When half-Heusler HfNiSn is calculated with r2SCAN meta-GGA, the clamped-ion dielectric permittivity ε(∞) is 18.4, the phonon contribution to the static permittivity is 5.06, the index of refraction (n) is 4.29, the Δn is 0.000, the below-bandgap Fresnel reflectance is 0.387 and the electronic polarizability is 11.4 Å³ per formula unit.
We ran r²SCAN+U on K2Co(H2P2O7)2·2H2O (P-1, triclinic) and found that its specific heat cv at 298 K is 0.809 kJ/(kg K).
When conduction electrons in Ba2CaO3 (P-3m1, trigonal) is calculated with HSE06 with spin–orbit coupling, the thermopower at 600 K for a doping level of 1e+18 cm⁻³ is -611 μV/K, the thermopower at 600 K for a doping level of 1e+19 cm⁻³ is -413 μV/K, the thermopower at 600 K for a doping level of 1e+20 cm⁻³ is -222 μV/K and the thermopower at 600 K for a doping level of 1e+21 cm⁻³ is -71 μV/K.
When electrons in CuMg2GaSe4 (I-42m) is calculated with r²SCAN with spin–orbit coupling, the thermopower at 300 K for a doping level of 1e+18 cm⁻³ is -269 μV/K, the thermopower at 300 K for a doping level of 1e+19 cm⁻³ is -104 μV/K and the thermopower at 300 K for a doping level of 1e+20 cm⁻³ is -31 μV/K.
When CaAg2 (Imma, orthorhombic) is calculated with r2SCAN meta-GGA, the plasma energy ħω_p is 5.3 eV, the rms Fermi velocity √⟨v_F²⟩ is 0.84 ×10⁶ m/s, the total density of states at EF (spin up + spin down) is 0.34 per eV per atom, the dimensionless electron–phonon coupling (EPC) strength λ is 0.19, the λtr is 0.18 and the λtr-weighted median phonon energy is 9.7 meV.
When olivine-type CaMnGeO4 (T = 600 K) is calculated with r²SCAN+U, the upper cut-off frequency enclosing 50% of the integrated spectral thermal conductivity κ(ω) for 100 nm grains is 69 cm^-1 and the upper cut-off frequency enclosing 90% of the integrated spectral thermal conductivity κ(ω) for 100 nm grains is 190 cm^-1.
We ran HSE06 with spin–orbit coupling on conduction electrons in pyrochlore Y2Hf2O7 (Fd-3m, cubic) and found that its thermopower at 600 K for a doping level of 1e+18 cm⁻³ is -528 μV/K, its thermopower at 600 K for a doping level of 1e+19 cm⁻³ is -332 μV/K, its thermopower at 600 K for a doping level of 1e+20 cm⁻³ is -152 μV/K and its thermopower at 600 K for a doping level of 1e+21 cm⁻³ is -42 μV/K.
We ran r²SCAN+rVV10 on CsGaS2-mC16 (T = 300 K) and found that its upper cut-off frequency enclosing 50% of the integrated spectral thermal conductivity κ(ω) for 100 nm grains is 120 cm^-1 and its upper cut-off frequency enclosing 90% of the integrated spectral thermal conductivity κ(ω) for 100 nm grains is 219 cm^-1.